Computed values

Q: What does mBJ give for CdZn4S2Se3 in R3m?
A: The electron effective mass is 0.22 m0.

Task: estimate the r2SCAN result for Al3WTi2Sc2 in No. 119.
Answer: ρ 5.384 g/cm³, ⟨dNN⟩ 2.795 Å, a-axis length 4.615 Å, length of lattice vector c 13.05 Å and average W-site bond length (8 nearest neighbors) 2.800 Å

Q: What does r2SCAN give for HoBi2O4Cl in P4/mmm?
A: The maximum site-projected spin moment is 3.890 μ_B.

Task: estimate the r2SCAN+rVV10 result for PdTeO3 in No. 11 (+2% biaxial strain parallel to (001), zero out-of-plane strain).
Answer: energy at which optical absorption first reaches 10 per micrometre 2.190 eV, spectral reflectance at 589 nm 23.78 %, real refractive index (589 nm) 2.839, extinction coefficient κ (λ = 589 nm) 0.401, real refractive index (193 nm) 1.880 and extinction coefficient κ (λ = 193 nm) 1.343

Task: estimate the GW (G₀W₀@r2SCAN) result for ZnSe in P63mc (started as P63mc (form 1)).
Answer: theoretical energy gap 2.6 eV
As measured, ZnSe (sphalerite, F-43m) has a band gap of 2.58 eV (at Γ).

Q: What does r2SCAN+D3(BJ) give for La2GeBr2 in No. 164?
A: The electron effective mass is 0.38 m0.

Task: estimate the r2SCAN+D3(BJ) result for Ag2O in R-3m.
Answer: ρ 9.183 g/cm³, ⟨dNN⟩ 2.296 Å, a-axis length 3.109 Å, length of lattice vector c 30.03 Å and average Ag-site bond length (3 nearest neighbors) 2.305 Å
When Ag2O (Pn-3m) is measured, the density is 7.143 g/cm³.

Q: What does HSE06 give for BaCaCuZn4Ge3 in P-4m2 (-1.5% biaxial strain in the (001) plane)?
A: The theoretical energy gap is 0.0 eV.